## Si (1 1 0) surface, hydrogen-terminated film, 9.6 Å thick
GGA-PBEsol results
distance between the slab's top and bottom atomic planes, not counting H: 7.657 Å
smallest separation between two non-hydrogen atoms: 2.345 Å

## orthorhombic ordered Si0.5Ge0.5 (0 1 0) surface (No. 44), hydrogen-terminated film, 17.8 Å thick
GGA-PBE results
distance between the slab's top and bottom atomic planes, not counting H: 15.84 Å
smallest separation between two non-hydrogen atoms: 2.360 Å

## 4H-SiC (P63mc), (10-10) surface, 5.3 Å film, hydrogen-capped
GGA-PBEsol results
distance between the slab's top and bottom atomic planes, not counting H: 4.410 Å
smallest separation between two non-hydrogen atoms: 1.875 Å

## trigonal ordered Sn0.5Ge0.5 (10-10) surface (No. 164), hydrogen-terminated film, 7.6 Å thick
GGA-PBE results
distance between the slab's top and bottom atomic planes, not counting H: 5.268 Å
smallest separation between two non-hydrogen atoms: 2.489 Å

## Ge (0 0 1) surface, hydrogen-terminated film, 8.6 Å thick
GGA-PBE results
distance between the slab's top and bottom atomic planes, not counting H: 7.087 Å
smallest separation between two non-hydrogen atoms: 2.472 Å

## orthorhombic ordered Ge0.25Si0.75 (0 0 1) surface (No. 63), hydrogen-terminated film, 7.8 Å thick
GGA-PBE results
distance between the slab's top and bottom atomic planes, not counting H: 5.989 Å
smallest separation between two non-hydrogen atoms: 2.361 Å

## zinc-blende SnC (F-43m), (110) surface, 5.3 Å film, hydrogen-capped
GGA-PBEsol results
distance between the slab's top and bottom atomic planes, not counting H: 3.542 Å
smallest separation between two non-hydrogen atoms: 2.159 Å

## trigonal ordered Sn0.5Ge0.25Si0.25 (11-20) surface (No. 156), hydrogen-terminated film, 4.3 Å thick
GGA-PBE results
distance between the slab's top and bottom atomic planes, not counting H: 2.302 Å
smallest separation between two non-hydrogen atoms: 2.416 Å

## tetragonal SnSi2 (1 0 0) surface (No. 119), hydrogen-terminated film, 4.1 Å thick
r²SCAN results
distance between the slab's top and bottom atomic planes, not counting H: 2.326 Å
smallest separation between two non-hydrogen atoms: 2.337 Å

## Sn2SiGe3 (Imm2), (100) surface, 6.3 Å film, hydrogen-capped
GGA-PBEsol results
distance between the slab's top and bottom atomic planes, not counting H: 4.221 Å
smallest separation between two non-hydrogen atoms: 2.388 Å

## trigonal ordered Si0.5Ge0.25Sn0.25 (11-20) surface (No. 156), hydrogen-terminated film, 8.2 Å thick
r²SCAN results
distance between the slab's top and bottom atomic planes, not counting H: 6.318 Å
smallest separation between two non-hydrogen atoms: 2.401 Å

## orthorhombic ordered Sn0.5Si0.5 (0 0 1) surface (No. 51), hydrogen-terminated film, 12.2 Å thick
GGA-PBE results
distance between the slab's top and bottom atomic planes, not counting H: 10.35 Å
smallest separation between two non-hydrogen atoms: 2.451 Å

## α-Sn (1 1 1) surface (No. 227), hydrogen-terminated film, 7.5 Å thick
GGA-PBEsol results
distance between the slab's top and bottom atomic planes, not counting H: 4.581 Å
smallest separation between two non-hydrogen atoms: 2.800 Å

## orthorhombic SnGeSi4 (1 0 0) surface (No. 44), hydrogen-terminated film, 8.1 Å thick
GGA-PBE results
distance between the slab's top and bottom atomic planes, not counting H: 6.168 Å
smallest separation between two non-hydrogen atoms: 2.359 Å

## trigonal SnSi2Ge3 (11-20) surface (No. 156), hydrogen-terminated film, 6.1 Å thick
GGA-PBEsol results
distance between the slab's top and bottom atomic planes, not counting H: 4.245 Å
smallest separation between two non-hydrogen atoms: 2.393 Å

## Ge5Si (Imm2), (100) surface, 4.0 Å film, hydrogen-capped
GGA-PBE results
distance between the slab's top and bottom atomic planes, not counting H: 1.961 Å
smallest separation between two non-hydrogen atoms: 2.403 Å

## trigonal GeSi2 (11-20) surface (No. 156), hydrogen-terminated film, 7.9 Å thick
GGA-PBE results
distance between the slab's top and bottom atomic planes, not counting H: 5.902 Å
smallest separation between two non-hydrogen atoms: 2.354 Å

## orthorhombic Si3GeSn2 (1 0 0) surface (No. 44), hydrogen-terminated film, 6.2 Å thick
GGA-PBE results
distance between the slab's top and bottom atomic planes, not counting H: 4.266 Å
smallest separation between two non-hydrogen atoms: 2.352 Å

## trigonal ordered Sn0.25Si0.75 (10-10) surface (No. 164), hydrogen-terminated film, 3.5 Å thick
GGA-PBE results
distance between the slab's top and bottom atomic planes, not counting H: 1.451 Å
smallest separation between two non-hydrogen atoms: 2.358 Å

## SnGe5 (C2/m), (100) surface, 12.5 Å film, hydrogen-capped
GGA-PBE results
distance between the slab's top and bottom atomic planes, not counting H: 10.65 Å
smallest separation between two non-hydrogen atoms: 2.472 Å

## SnGe3 (R3m), (11-20) surface, 6.3 Å film, hydrogen-capped
GGA-PBEsol results
distance between the slab's top and bottom atomic planes, not counting H: 4.271 Å
smallest separation between two non-hydrogen atoms: 2.445 Å

## trigonal SnGe2 (11-20) surface (No. 156), hydrogen-terminated film, 4.3 Å thick
GGA-PBE results
distance between the slab's top and bottom atomic planes, not counting H: 2.236 Å
smallest separation between two non-hydrogen atoms: 2.464 Å

## hexagonal ordered Ge0.75Si0.25 (10-10) surface (No. 186), hydrogen-terminated film, 3.4 Å thick
GGA-PBEsol results
distance between the slab's top and bottom atomic planes, not counting H: 2.250 Å
smallest separation between two non-hydrogen atoms: 2.380 Å

## cubic diamond (C), (1 1 1) face, hydrogen-terminated film, 4.1 Å thick
GGA-PBEsol results
distance between the slab's top and bottom atomic planes, not counting H: 2.521 Å
smallest separation between two non-hydrogen atoms: 1.529 Å